When FeAlW2O8 (space group No. 2) is calculated with hybrid DFT (HSE06), the calculated least direct gap is 1.20 eV. We ran DFT (r2SCAN) on Nb6PdPt (space group Pm-3) and found that its volume is 17.3 Å³/atom. When AgNiSe3 (space group No. 12) is calculated with DFT (r2SCAN), the field gradient Vzz (Ag) is 6.32 ×10²¹ V/m², the field gradient's asymmetry (Ag) is 0.19, the field gradient Vzz (Ni) is 1.99 ×10²¹ V/m², the field gradient's asymmetry (Ni) is 0.14, the quadrupole coupling size (Ni) is 7.80 MHz and the highest NQR line (Ni) is 3.91 MHz. When Ni2Pt2GeSi (space group P4mm) is calculated with DFT (r2SCAN), the colour CIELAB (L*) is 76, the colour CIELAB (a*) is 1, the colour CIELAB (b*) is 5 and the colour CIELAB (C*) is 5. We ran r²SCAN+rVV10 on Y4BiTe2Se (space group No. 10) and found that its field gradient Vzz (Bi) is -2.34 ×10²¹ V/m², its field gradient's asymmetry (Bi) is 0.71, its quadrupole coupling size (Bi) is 23.9 MHz, its highest NQR line (Bi) is 3.82 MHz, its field gradient Vzz (Se) is -1.80 ×10²¹ V/m² and its field gradient's asymmetry (Se) is 0.15. When Rb4NaMg3F12 (space group No. 229) is calculated with DFT (r2SCAN), the calculated whole band gap of the insulating spin is 8.45 eV. When BaMgGa2Al (space group I-4m2) is calculated with DFT (r2SCAN) (remark: metallic, and in good metals electrons carry most of the heat), the bulk over shear modulus is 1.26, the longitudinal sound speed is 4.73 km/s, the transverse sound speed is 2.93 km/s, the mean sound speed is 3.23 km/s, the Debye temperature is 334 K and the minimum lattice thermal conductivity is 0.71 W/(m K). When Y(SeO3)F (space group No. 14) is calculated with DFT (r2SCAN), the hole mass (at 11° from the normal to the ab plane) is 1.6 m_e, the hole mass (along b) is 7.6 m_e and the hole mass (at 11° from a) is 10 m_e. As measured, CdTe (zincblende, F-43m) has a band gap of 1.43 eV (298 K). As measured, CdTe (β, F-43m) has a band gap of 1.44 eV (300 K). When CdTe (space group P6422) is calculated with hybrid DFT (HSE06), the calculated least direct gap is 1.08 eV, the calculated band gap with spin-orbit coupling is 0.81 eV and the calculated least direct gap with spin-orbit coupling is 0.89 eV. We ran DFT (r2SCAN) on PuMoN3 (space group No. 11) and found that its net moment is 0.00 μB/atom. When CsTlHg2Se4 (space group I222) is calculated with r²SCAN+rVV10, the mean electron mass is 0.34 m_e. When LiRaPo2 (space group P4/nmm) is calculated with r²SCAN+rVV10, the states at Fermi level with spin-orbit coupling is 0.10 per eV per atom.